We ran DFT (PBEsol) on a neutral Sb-site vacancy (V_{Sb}) (site 2 of 3) in In3Al4P4Sb3 in R3m (42-atom simulation cell, with respect to the elemental phases) and found that its energy of formation is -0.18 eV.
When a neutral Ag self-interstitial (Ag_{i}) in SrAgCuGe2 in I-4m2 (25-atom simulation cell, with respect to the elemental phases) is calculated with PET-OMat-S (machine-learned potential), the energy of formation is 1.56 eV.
We ran DFT (PBEsol) on a neutral P vacancy in CrPd5P in P4/mmm (28-atom cell, from the pure elements) and found that its energy of formation is 3.27 eV.
We ran r2SCAN+SOC on a neutral Ti self-interstitial (Ti_{i}) in TiNb2WC2 in Pm (24-atom simulation cell, with respect to the elemental phases) (remark: doubtful: it includes the strain energy of another functional's geometry) and found that its energy of formation is 5.13 eV.
When the neutral H interstitial (H_{i}) in Zr5SnSb2 in C2/c (32-atom simulation cell, with respect to the elemental phases) is calculated with DFT (PBEsol), the energy of formation is -0.18 eV.
When a neutral S-site vacancy (V_{S}) (site 2 of 9) in Hf3Zr2S9Se in P3m1 (45-atom simulation cell, with respect to the elemental phases) is calculated with r2SCAN+D3(BJ), the energy of formation is 3.90 eV.
When a neutral S vacancy in Ag2CdGeS4 in I-42m (32-atom cell, from the pure elements) is calculated with PET-OMAD-S (machine-learned potential), the energy of formation is 1.83 eV.
We ran r2SCAN+SOC on neutral Sc on the Cu site (Sc_{Cu}) (site 1 of 2) in Y5ScCu4 in P4/mmm (40-atom simulation cell, with respect to the elemental phases) (remark: doubtful: it includes the strain energy of another functional's geometry) and found that its energy of formation is 1.63 eV.
When the neutral B interstitial (B_{i}) in YSc2GaN in P4/mmm (30-atom simulation cell, with respect to the elemental phases) is calculated with HSE06 hybrid DFT (remark: doubtful: it includes the strain energy of another functional's geometry), the energy of formation is 0.01 eV.
When neutral In on the Ga site (In_{Ga}) in In2Ga2S3Se3 in C2 (30-atom simulation cell, with respect to the elemental phases) is calculated with r2SCAN meta-GGA, the energy of formation is -0.28 eV.
When the neutral F interstitial (F_{i}) in ZrSSe in Pnma (24-atom simulation cell, with respect to the elemental phases) is calculated with r2SCAN meta-GGA, the energy of formation is -2.42 eV.
When a neutral Al-on-N antisite (site 1 of 2) in Ti5Al2N3 in R-3m (40-atom cell, from the pure elements) is calculated with HSE06 hybrid DFT (remark: doubtful: it includes the strain energy of another functional's geometry), the energy of formation is 8.69 eV.